Computed values

crystal	case	method	result
third transition state in the aqueous cleavage of the Ge-O bond of GeCl2(OH)-OGeH3 (a cluster model of GeO2) by H2O2 (keeping its O-O bond)	3 further explicit waters, etchant at 1 mol/L, associative path; at this point: Ge-O breaks	B3LYP-D4/C-PCM	Ge-O distance (bond to the leaving group) 2.481 Å; magnitude of the imaginary frequency 91 cm-1
gaseous Ge(OMe)3	name: trimethoxogermanium	ωB97X-D3(BJ)	Ge-O distance (center to ligand) 1.779 Å; O-Ge-O angle 106 degrees
the second intermediate in the aqueous cleavage of the Ge-O bond of GeCl2(OH)-OGeH3 (a cluster model of GeO2) by H2O2 (keeping its O-O bond)	3 further explicit waters, etchant at 1 mol/L, associative path; at this point: adduct	B3LYP-D4/C-PCM	Ge-O distance (bond to the leaving group) 1.935 Å
GeCl2(OH)-OGeH3(aq)	initial state, bond at the dash not yet attacked	B3LYP-D4/C-PCM	Ge-O distance (bond to the leaving group) 1.736 Å